Task: estimate the DFT-PBEsol result for P incorporated on the Se sublattice (P_Se) (site 2 of 2) in ordered In2S1.5Se1.5 [C2] (1/9 substitution).
Answer: density of states within about 0.4 eV of the Fermi energy 0.413 states/eV per atom

Q: What does DFT-PBEsol give for the (11-20) surface plane of Ag3Cu intermetallic [R-3m] (film 12.7 angstroms in thickness)?
A: The specific surface energy is 1.22 J m⁻².

Q: What does DFT-PBEsol give for a neutral Pd-on-Pt antisite (Pd_Pt) in Sc4Pt2PdCu intermetallic [R-3m] (supercell size: 32 atoms, reference: pure elements)?
A: The formation energy E_f is 0.75 eV.

Task: estimate the hybrid DFT (HSE06) result for S incorporated on the Se sublattice (S_Se) (site 1 of 2) in barium gallium selenide BaGa2Se4 [Cccm] (1/16 substitution) (remark: doubtful: it includes the strain energy of another functional's geometry).
Answer: substitution energy E_sub -0.08 eV